First-principles data

Q: What does DFT-LDA give for Ru4IrCoSi2 (space group P-4m2, No. 115)?
A: The density of states within about 0.2 eV of the Fermi level is 1.012 states/eV per atom and the largest spin moment on one atom is 0.048 μB.

Task: estimate the r2SCAN+rVV10 result for Ru2Ta2C3 (space group C2/m, No. 12).
Answer: density of states within about 0.2 eV of the Fermi level 0.336 states/eV per atom

Task: estimate the GGA-PBEsol result for W5V2 (space group I4/mmm, No. 139) (on the lattice of Nb5V2).
Answer: density of states within about 0.2 eV of the Fermi level 0.562 states/eV per atom

Q: What does GGA-PBEsol give for NbSn2 (space group P6_422, No. 181)?
A: The density of states within about 0.2 eV of the Fermi level is 0.572 states/eV per atom.

Task: estimate the r²SCAN result for Co2Ni2AgAl5 (space group P2/m, No. 10) (at 6 GPa).
Answer: density of states within about 0.2 eV of the Fermi level 0.454 states/eV per atom

Q: What does DFT-LDA give for TiRu6Al (space group Pmm2, No. 25)?
A: The density of states within about 0.2 eV of the Fermi level is 0.960 states/eV per atom.

Task: estimate the MS1 result for SrPdSb (space group P6_3/mmc, No. 194).
Answer: density of states within about 0.2 eV of the Fermi level 0.847 states/eV per atom

Task: estimate the r²SCAN result for manganese distannide (space group I4/mmm, No. 139) (remark: not the ground state).
Answer: density of states within about 0.2 eV of the Fermi level 0.589 states/eV per atom, mean Fermi velocity 6.913 10⁵ m/s, spin polarisation near the Fermi level -30.07 %, elastic constant C11 72.71 GPa, elastic constant C12 28.95 GPa and elastic constant C13 36.57 GPa

Q: What does BEEF-vdW give for AgSn2Sb (space group P4/mmm, No. 123)?
A: The density of states within about 0.2 eV of the Fermi level is 0.577 states/eV per atom and the mean Fermi velocity is 9.294 10⁵ m/s.

Q: What does GGA-PBEsol give for Nb8Fe (space group I4/mmm, No. 139)?
A: The density of states within about 0.2 eV of the Fermi level is 0.935 states/eV per atom, the shear modulus (Hill average) is 50.71 GPa, the Young's modulus (Hill average) is 139.9 GPa, the elastic constant C11 is 296.6 GPa, the elastic constant C12 is 141.8 GPa and the elastic constant C13 is 141.1 GPa.

Q: What does LDA (VWN) give for BaLi2Si (space group P6_3/mmc, No. 194)?
A: The density of states within about 0.2 eV of the Fermi level is 0.290 states/eV per atom.

Task: estimate the GGA-PBEsol result for PdSn3 (space group Pmmn, No. 59) (+1% biaxial strain in the (001) plane, other dimensions held) (remark: doubtful: the k-mesh, or the interpolation on it, may be too coarse).
Answer: density of states within about 0.2 eV of the Fermi level 0.457 states/eV per atom

Q: What does GGA-PBEsol give for Ti6GaN (space group R-3, No. 148)?
A: The density of states within about 0.2 eV of the Fermi level is 1.011 states/eV per atom.

Q: What does HSE give for MgYPd (space group P63/mmc)?
A: The density of states within about 0.2 eV of the Fermi level is 0.528 states/eV per atom.

Task: estimate the GGA-PBEsol result for CdScAu (space group P-62m, No. 189).
Answer: density of states within about 0.2 eV of the Fermi level 0.694 states/eV per atom

Task: estimate the GGA-PBEsol result for ZrWGe (space group I4/mmm, No. 139).
Answer: density of states within about 0.2 eV of the Fermi level 0.472 states/eV per atom